First-principles data

Compound & Space group & Case & Method & Remark & Result \\
\hline
gas-phase reaction WCl5(py) → WCl5 + pyridine & - & py: pyridine & a collision-limit estimate on PBE0-D3(BJ) & not checked against measurements; spin-orbit coupling is treated only roughly & maximum possible log10 k∞ at 200 °C, k∞ in s⁻¹ 5.4; maximum possible log10 k∞ at 300 °C, k∞ in s⁻¹ 7.7; maximum possible log10 k∞ at 400 °C, k∞ in s⁻¹ 9.3 \\
carbon adatom on a free-standing trigonal-prismatic (2H) MoSe$_2$ monolayer & - & - & r²SCAN+rVV10 & the same atoms are lower as another defect; not checked against measurements & binding energy of the free neutral atom to the sheet (positive if bound) 2.30 eV \\
half-Heusler MgPdSb & F-43m & - & RPBE & not checked against measurements & squared free-carrier (Drude) plasma energy 34.6 eV² \\
aqueous reaction of H$_3$PO$_4$ with Si(NH$_2$)$_3$–N(SiH$_3$)$_2$ (a molecular model of silicon nitride) to cleave the Si–N linkage & - & associative pathway, 3 additional explicit waters, etchant concentration 1 mol/L & ωB97M-V/C-PCM//B3LYP-D4 & this method missed its lab check; the change with temperature is unreliable; probably overstates the barrier, as another protonated group would leave first; ωB97M-V's Si-N barriers are far below those from measured etch rates & log10 of the per-bond transition state theory rate in s⁻¹ at 80 °C in 1 M etchant 1.2; log10 of the per-bond transition state theory rate in s⁻¹ at 160 °C in 1 M etchant 3.2 \\
Heusler Ni$_2$TaAl & - & relaxed using the r2SCAN functional & PBEsol + Boltzmann transport with a constant mean free path & not checked against measurements; the lattice has imaginary phonons at 295 K in one or more functionals & three-axis average of the transverse orbital MR at a field-mean free path product of 100 T nm 0.61 %; three-axis average of the transverse orbital MR at a field-mean free path product of 1000 T nm 35 %; orbital Δρ/ρ (B ∥ I, three-axis average, Bℓ = 100 T nm) 0.25 %; orbital Δρ/ρ (B ∥ I, three-axis average, Bℓ = 1000 T nm) 5.0 % \\
wurtzite AlN with B on 4.17% of the cation sites and Gd on 4.17% of the cation sites & - & stress-free, one quasi-random Al44B2Gd2N48 cell, single domain & LDA & the same calculation in r2SCAN+rVV10 missed its lab check & d$_{33}$ 6.5 pm/V; d$_{31}$ -2.7 pm/V; d$_{15}$ -3.6 pm/V; effective thin-film piezoelectric constant d33,f, clamped in plane, along c 4.62 pm/V \\
amorphous SiO2 with 4.1 OH per nm² & - & surface O atom (bonded to Si, and to O of the adsorbate; accepting an H bond from O; 2.0 Å below the adsorbate-free surface's top heavy atom) beside adsorbed atomic O, coverage 0.69 per nm² & r²SCAN on r²SCAN+rVV10 geometries & one small patch, and a learned potential made the glass; the surface is metastable, as it has a lower form; a bond of the surface opens; less sure, as electrons probably drifted into a level that the hole pulls down & atoms-in-molecules (AIM) charge on O with the core vacancy present and its charge counted -0.48 e \\
rutile (TiO$_2$) & - & $\mathrm{B_{Ti}}$ & r²SCAN & - & d$_{NN}$(B–O) at q = +3 1.41 Å; magnitude of the B displacement from its lattice site for defect charge +3 0.93 Å; d$_{NN}$(B–O) at q = -1 1.38 Å; magnitude of the B displacement from its lattice site for defect charge -1 1.13 Å \\
lithium interstitial in amorphous La$_2$Si$_2$O$_7$ & - & ε$_F$ = E$_g$/2, referenced to the VBM & DD-PBE0 on r²SCAN geometries & not checked against measurements; a learned potential made the glass & most stable charge state 1 e \\
Ru(cyclo[CH2CHCHCHCHCH])(CO)3 adsorbed on Ru(0001) precovered with 7.5 CO per nm² & - & lateral cell area: 1.59 nm² & r²SCAN+rVV10//rev-vdW-DF2 & the same calculation in rev-vdW-DF2 missed its lab check on clean surfaces & formation energy (reference phases: Ru(s), CH$_4$(g), H$_2$O(g), H$_2$(g)) 10.36 eV \\
gas-phase ion-pair formation e⁻ + WCl5(OiPr) → WCl5⁻ + OiPr⁺ (rearranged) + e⁻ & - & - & ωB97M-V//ωB97X-D3(BJ) & not checked against measurements; far from the other functionals & thermodynamic threshold (T = 0 K) 4.72 eV \\
Si(111), with one OH on each top Si atom & - & C atom (in C3H9Si; bonded to 3 H and Si; one of 3 alike) of the adsorbed product of the step O-H* + SiMe3(NMe2) → O-SiMe3* + HNMe2, coverage 0.87 per nm² & HSE06 ΔSCF on r²SCAN+rVV10 geometries & its lab check passed, but had no case like this; an idealized termination; the product may have lower forms & C 1s XPS binding energy referred to the vacuum level of the surface before adsorption and calibrated to a single measured peak 288.57 eV \\
Mo(CO)₆/β-Si₃N₄(0001) adsorption system with site densities of 6.0 per nm² for NH₂ and 6.0 per nm² for NH & - & molecularly adsorbed at 0.67 per nm² & r²SCAN+rVV10 & - & slab deformation energy 0.01 eV; deformation energy of the adsorbate 0.01 eV; adsorbate-surface interaction energy E$_{int}$ at the adsorbed geometry -0.45 eV; nonlocal dispersion component of E$_{ads}$ -0.32 eV \\
Pca2_1 Hf$_{0.5}$Zr$_{0.5}$O$_2$ (001) slab in vacuum (2 cation layers) & - & polar c axis, alternating Hf and Zr planes, 2 O per 26 Å² cell on each surface replaced by 2 F apiece, surfaces labeled by the as-cut polarization & PBEsol on r²SCAN+rVV10 geometries & not checked against measurements; the film left that phase as it relaxed, and what it became depends on the search; rough, as the bare film leaves this phase & reaction energy relative to the bare film per O replaced by 2 F, consuming HF and releasing H$_2$O (negative if favorable) -2.198 eV \\
ligand dissociation step AlH$_2$(Me-amd)(ad) → AlH$_2$(ad) + Me-amd(ad) on rhodium (111) & - & Me-amd: N,N'-dimethylacetamidinate & rev-vdW-DF2 & - & d(Al–N) at the transition state for the bond being cleaved 2.69 Å; magnitude of the TS imaginary frequency with the slab atoms held fixed 133 cm^-1; net adsorbate charge at the transition state from Bader analysis 0.72 e; zero-point energy correction to the forward activation energy 0.02 eV \\
reaction Ni(iPr-amd)* → Ni* + iPr-amd* on Ni/Si-terminated NiSi(111) & - & iPr-amd: N,N'-diisopropylacetamidinate & rev-vdW-DF2 & DFT didn't follow the whole path & d(Ni–N) at the transition state for the bond being cleaved 2.53 Å; magnitude of the TS imaginary frequency with the slab atoms held fixed 86 cm^-1; net adsorbate charge at the transition state from Bader analysis -0.96 e; zero-point energy correction to the forward activation energy -0.04 eV \\
bare, unpassivated (110) GaAs & - & C atom (bonded to H and 2 C; one of 3 alike) of intact adsorbed pyridine, adsorption density 0.74 nm⁻² & PBEsol ΔSCF on r²SCAN+rVV10 geometries & its lab check passed, but had no case like this; less sure, as electrons probably drifted into a level that the hole pulls down & C 1s XPS binding energy referred to the vacuum level of the surface before adsorption and calibrated to a single measured peak 290.36 eV \\
monoclinic HfO$_2$ & P2$_1$/c, monoclinic & $\mathrm{Te_{O}}$, 3-fold Hf-coordinated O site, mean distance 2.08 Å, total magnetic moment 1 μB for q = +1 and 0 μB for q = 0 & DD-r²SCAN & it has rearranged away from the named sites; one charge is never the lowest (negative U); from an extrapolated curve; such barriers missed their lab check, and real ones can be far lower & classical electron capture barrier at charge +1 from the configuration coordinate diagram 1.08 eV \\
ZrNiP$_2$ & P4/nmm, tetragonal & relaxed using the r2SCAN functional & r²SCAN + spin-orbit coupling + Boltzmann transport with a constant mean free path & the same calculation in r2SCAN missed its lab check; so anisotropic that a polycrystal's value can lie far from the mean & apparent charge-carrier density from the modulus of the mean Hall constant at 295 K 2.40 ×10²² cm⁻³; Hall-effect mobility at 295 K per nm of carrier mean free path 1.29 cm²/Vs \\
Ir(111)-(2×2)-O (θ = 1/4, fcc sites) & - & Al atom (in CH3Al; bonded to C, and to O and 2 Ir of the surface) of reacted AlHMe2 (split into CH3Al (on Ir and O), H (on Ir) and CH3 (on O)), adsorption density 0.98 nm⁻² & r²SCAN on r²SCAN+rVV10 geometries & other products may be lower & ground-state Bader charge of Al 2.26 e; atoms-in-molecules (AIM) charge on Al with the core vacancy present and its charge counted 1.91 e; extra electrons in the adsorbate's Bader volumes with the core hole relative to the ground state (overestimate of charge transfer) 1.15 \\
stack of α-In2Se3-type In2S3 (fourfold side up), α-In2Se3-type In2S3 (fourfold side down) and α-In2Se3-type In2S3 (fourfold side down) (bottom to top) in AcBbA BcCaB CaAbC stacking & - & stacking written from the bottom layer up, anion sites capitalized & r²SCAN+rVV10 & not checked against measurements; rough, as the gap is nearly or fully closed & VBM energy at 0.25 of the Γ→M path referenced to the vacuum level above -7.410 eV; fraction of the VBM state localized on layer 1 from the bottom 0.00 %; fraction of the VBM state localized on layer 2 from the bottom 0.00 %; fraction of the VBM state localized on layer 3 from the bottom 100 %; conduction band minimum at Γ relative to the top vacuum level -7.368 eV; contribution of layer 1 from the bottom to the conduction band minimum 43 % \\
α-quartz GeO$_2$ & - & $\mathrm{Mo_{i}}$ & r²SCAN & - & Bader charge of the Mo atom in charge state +6 2.90 e; Bader charge of the Mo atom in charge state +5 2.63 e; Bader charge of the Mo atom in charge state +4 2.32 e; Bader charge of the Mo atom in charge state +3 2.59 e; Bader charge of the Mo atom in charge state +2 2.79 e; Bader charge of the Mo atom in charge state +1 1.87 e \\
bixbyite In$_2$O$_3$ & - & $\mathrm{Rh_{In}}$, S$_6$ site of the In sublattice, no net charge, 1x10^20 defects per cm^3 & HSE06 (partly with r²SCAN force constants) + T-matrix and Boltzmann transport & the same calculation in r2SCAN missed its lab check & k$_L$ (T = 200 K) 20.9 W m-1 K-1; k$_L$ (T = 400 K) 9.03 W m-1 K-1; k$_L$ (T = 600 K) 6.08 W m-1 K-1 \\
polar orthorhombic Hf$_{0.5}$Zr$_{0.5}$O$_2$ (space group Pca2_1) with 12.5% of the cations replaced by La and 6.25% of the anions replaced by F & - & stress-free, Hf$_{14}$Zr$_{14}$La$_4$O$_{60}$F$_4$ SQS supercell, one configuration & r²SCAN & not checked against measurements & a lattice parameter 5.347 Å; b 5.135 Å; cell length c 5.183 Å \\
Pt on Mo's site in free-standing monolayer 2H-MoTe2 & - & - & HSE06 & such sites, shapes and spins missed their lab check & minimum Pt–Te distance for defect charge -1 2.60 Å; net Bader charge of Pt in the -1 charge state -0.57 e; minimum Pt–Te distance for defect charge -2 2.59 Å; net Bader charge of Pt in the -2 charge state -0.57 e \\
electron-impact fragmentation of MoOClBr gas into the cation MoOCl⁺ and the atomic anion Br⁻ & - & - & CCSD(T)//ωB97X-D3(BJ) & not checked against measurements; some of this molecule's thresholds have a large triples correction & thermodynamic threshold (T = 0 K) 8.82 eV \\
BaTiO$_3$ & P4mm, tetragonal & tetragonal perovskite structure, in tension along [110], other stresses relaxed & r²SCAN & in r2SCAN the structure is unstable, or nearly so, even before it's strained & stored elastic energy at 30% elongation 654.1 meV/atom; stored elastic energy at 32.5% elongation 743.6 meV/atom; stored elastic energy at 35% elongation 835.3 meV/atom; stored elastic energy at 37.5% elongation 928.8 meV/atom; stored elastic energy at 40% elongation 1024.0 meV/atom; stored elastic energy at 42.5% elongation 1120.2 meV/atom \\
reaction of adsorbed MoO(NH$_3$)(OH) to form adsorbed MoO(H$_2$O)(NH$_2$) at the molybdenum/nitrogen-terminated (001) face of beta-phase Mo$_2$N & - & - & optB88-vdW//rev-vdW-DF2 & the same calculation in rev-vdW-DF2 missed its lab check; only an estimate, as no saddle converged & activation energy from the adsorbed reactant 1.38 eV \\
O_i in an amorphous-HfO$_2$ stack bounded by W(110) electrodes, with 6.2 more O atoms per nm² & - & distance to the outermost electrode plane 1.4 Å, interface 2, sheet density 8.8×10¹³ cm⁻² & PBEsol & one site in one model; not checked against measurements & E$_{form}$ (E$_F$ = electrode Fermi level, μ referenced to molecular O$_2$) -4.17 eV \\
Gd,Ti-codoped polar orthorhombic (Pca2_1) ZrO$_2$ with Gd on 6.25% and Ti on 3.12% of the cation sites and compensating vacancies on 1.56% of the O sites & - & stress-free, Zr$_{29}$Gd$_2$TiO$_{63}$ SQS supercell, one configuration & r²SCAN+rVV10 & - & mean atomic charge of Gd from Bader analysis 2.21 e; mean atomic charge of Zr from Bader analysis 2.69 e; mean atomic charge of Ti from Bader analysis 2.32 e; mean atomic charge of O from Bader analysis -1.34 e \\
*N(CH$_3$)$_2$ → *CH$_3$NCH$_2$ + *H on the Hf/N-terminated HfN(100) facet & - & - & rev-vdW-DF2 & the program warned about an electronic state; the barrier may be too low, as DFT didn't follow the whole path & d(C–H) at the transition state for the bond being cleaved 2.09 Å; magnitude of the TS imaginary frequency with the slab atoms held fixed 103 cm^-1; net adsorbate charge at the transition state from Bader analysis -0.70 e; zero-point energy correction to the forward activation energy -0.11 eV \\
Si0.5Ge0.5(100), with OH on each dimer's Si and H on its Ge, on alternate sides of the row, after replacing 0.8 OH per nm² by Cl & - & reaction OH(surface) + 1/2 Cl2(g) → Cl(surface) + 1/2 O2(g) + 1/2 H2(g), A = 1.23 nm² per surface cell & rev-vdW-DF2//r²SCAN+rVV10 & r2SCAN+rVV10 missed its lab check on metals; one random arrangement of the alloy & average reaction energy from zero to this coverage 1.27 eV \\